r2SCAN run on InP (F-43m), in tension along [221], other stresses relaxed finished: transverse strain along [1-10] at 15% tensile strain = -0.2 %, transverse strain along [1-10] at 17.5% tensile strain = -0.1 %, transverse strain along [1-10] at 20% tensile strain = 0.1 %, transverse strain along [1-10] at 22.5% tensile strain = 0.2 %
r2SCAN run on RuAl (#221), relaxed [100] tensile loading at a fixed hydrostatic pressure of 8 GPa, with the pressurized crystal as the stress and strain reference finished: transverse strain perpendicular to the loading direction and to [010] at 15% tensile strain = -4.1 %, transverse strain perpendicular to the loading direction and to [010] at 16.3% tensile strain = -4.5 %, transverse strain perpendicular to the loading direction and to [010] at 17.5% tensile strain = -4.9 %, transverse strain perpendicular to the loading direction and to [010] at 18.1% tensile strain = -5.1 %, transverse strain perpendicular to the loading direction and to [010] at 18.8% tensile strain = -5.4 %, transverse strain perpendicular to the loading direction and to [010] at 20% tensile strain = -5.9 %
r2SCAN run on GaN (#186), ordered alloy with In substituting for 1 of 6 Ga atoms, wurtzite, charge-neutral Ga5InN6 supercell, space group P31m, uniaxial tension along [0001], other stress components relaxed finished: transverse strain along [2-1-10] at 13.8% tensile strain = -1.5 %, transverse strain along [2-1-10] at 15% tensile strain = -1.4 %
r2SCAN run on Ge (#227), ordered alloy with Pb substituting for 1 of 16 Ge atoms, Ge15Pb (F-43m), uncharged cell, stretched in the [111] direction with all other strains free to relax finished: transverse strain along [1-10] at 15% tensile strain = -1.6 %, transverse strain along [1-10] at 16.5% tensile strain = -1.7 %, transverse strain along [1-10] at 17.5% tensile strain = -1.9 %, transverse strain along [1-10] at 18.8% tensile strain = -2.0 %, transverse strain along [1-10] at 20% tensile strain = -2.3 %
r2SCAN run on TiN (Fm-3m), under a constant hydrostatic pressure of 8 GPa, in tension along [111], other stresses relaxed, stress and strain counted from the hydrostatic state (remark: past the first instability in r2SCAN) finished: transverse strain along [1-10] at 35% tensile strain = -4.6 %, transverse strain along [1-10] at 37.5% tensile strain = -4.7 %, transverse strain along [1-10] at 40% tensile strain = -4.8 %, transverse strain along [1-10] at 42.5% tensile strain = -5.1 %, transverse strain along [1-10] at 45% tensile strain = -5.4 %, transverse strain along [1-10] at 47.5% tensile strain = -6.0 %
r2SCAN run on Ta (#229), uniaxial tension along [100] superimposed on a constant hydrostatic tensile stress of 2 GPa, other stress components relaxed, stress and strain relative to the hydrostatic state finished: transverse strain perpendicular to the loading direction and to [010] at 15% tensile strain = -4.9 %, transverse strain perpendicular to the loading direction and to [010] at 16.4% tensile strain = -5.4 %, transverse strain perpendicular to the loading direction and to [010] at 17.5% tensile strain = -5.7 %, transverse strain perpendicular to the loading direction and to [010] at 18.1% tensile strain = -6.0 %, transverse strain perpendicular to the loading direction and to [010] at 18.8% tensile strain = -6.2 %, transverse strain perpendicular to the loading direction and to [010] at 20% tensile strain = -6.7 %
r2SCAN run on Ga2O3 (#12), monoclinic β-gallia structure with a > c > b and β = 104°, tensile loading in the [101] direction, all other stresses zero finished: transverse strain perpendicular to the loading direction and to [010] at 1% tensile strain = -0.4 %, transverse strain perpendicular to the loading direction and to [010] at 2.5% tensile strain = -1.0 %, transverse strain perpendicular to the loading direction and to [010] at 5% tensile strain = -2.0 %, transverse strain perpendicular to the loading direction and to [010] at 7.5% tensile strain = -2.8 %, transverse strain perpendicular to the loading direction and to [010] at 8.8% tensile strain = -3.1 %, transverse strain perpendicular to the loading direction and to [010] at 10% tensile strain = -3.4 %
r2SCAN run on SiO2 (#152), α-quartz phase, under uniaxial compressive stress along [0001] (remark: past the first instability in r2SCAN) finished: strain perpendicular to both the compression axis and [2-1-10] at 14% axial shortening = 5.3 %, strain perpendicular to both the compression axis and [2-1-10] at 16% axial shortening = 6.7 %, strain perpendicular to both the compression axis and [2-1-10] at 18% axial shortening = 8.2 %, strain perpendicular to both the compression axis and [2-1-10] at 19% axial shortening = 9.0 %, strain perpendicular to both the compression axis and [2-1-10] at 20% axial shortening = 9.8 %, strain perpendicular to both the compression axis and [2-1-10] at 22% axial shortening = 11.2 %
r2SCAN run on In (#139), body-centred tetragonal structure, in tension along [001], other stresses relaxed (remark: in r2SCAN the structure is unstable, or nearly so, even before it's strained) finished: transverse strain perpendicular to the loading direction and to [100] at 15% tensile strain = -4.6 %, transverse strain perpendicular to the loading direction and to [100] at 17.5% tensile strain = -5.1 %, transverse strain perpendicular to the loading direction and to [100] at 20% tensile strain = -5.5 %, transverse strain perpendicular to the loading direction and to [100] at 22.5% tensile strain = -5.8 %, transverse strain perpendicular to the loading direction and to [100] at 25% tensile strain = -6.0 %, transverse strain perpendicular to the loading direction and to [100] at 27.5% tensile strain = -6.2 %
r2SCAN run on AlN (P63mc), ordered alloy with B on 1 of 2 Al sites, wurtzite structure, neutral AlBN2 cell of symmetry P3m1, B fills whole (0001) planes, in tension along [0001], other stresses relaxed finished: transverse strain along [2-1-10] at 15% tensile strain = -1.4 %, transverse strain along [2-1-10] at 16.2% tensile strain = -1.5 %, transverse strain along [2-1-10] at 17.5% tensile strain = -1.5 %
r2SCAN run on Si (#227), ordered alloy with Bi substituting for 1 of 16 Si atoms, Si15Bi (F-43m), uncharged cell, stretched in the [111] direction with all other strains free to relax finished: transverse strain perpendicular to the loading direction and to [1-10] at 15% tensile strain = -2.0 %, transverse strain perpendicular to the loading direction and to [1-10] at 16% tensile strain = -2.0 %, transverse strain perpendicular to the loading direction and to [1-10] at 17.5% tensile strain = -2.0 %, transverse strain perpendicular to the loading direction and to [1-10] at 20% tensile strain = -2.0 %
r2SCAN run on NiAl (#221), relaxed [100] tensile loading at a fixed hydrostatic pressure of 8 GPa, with the pressurized crystal as the stress and strain reference (remark: past the first instability in r2SCAN) finished: transverse strain perpendicular to the loading direction and to [010] at 55% tensile strain = -12.0 %, transverse strain perpendicular to the loading direction and to [010] at 57.5% tensile strain = -12.1 %, transverse strain perpendicular to the loading direction and to [010] at 60% tensile strain = -12.2 %, transverse strain perpendicular to the loading direction and to [010] at 62.5% tensile strain = -12.3 %, transverse strain perpendicular to the loading direction and to [010] at 65% tensile strain = -12.4 %, transverse strain perpendicular to the loading direction and to [010] at 67.5% tensile strain = -12.6 %